Calculated properties

Formula  Symmetry  Theory  Remark  Result
cubic S2 Sn1  Fd3̄m, No. 227  r2SCAN+rVV10  -  shear modulus (Hill average) 31.57 GPa; Young's modulus (Hill average) 77.77 GPa; elastic constant C11 77.01 GPa; elastic constant C12 33.97 GPa; elastic constant C44 40.82 GPa
monoclinic Hf1 Ni2 Si3 Ti2  Pm, No. 6  PET-OMat-S (machine-learned potential)  without LO-TO splitting  highest zone-center phonon 469 cm-1
tetragonal Lu2 Pd2 Sn1  P4/mbm, No. 127  PET-OMat-S (machine-learned potential)  -  bulk modulus 91 GPa
orthorhombic Mo1 Nb1  Cmmm, No. 65  DFT-PBE  -  lattice constant a 3.225 Å; lattice constant b 4.593 Å; lattice constant c 4.522 Å; density 9.364 g/cm³; mean distance to the nearest neighbour 2.777 Å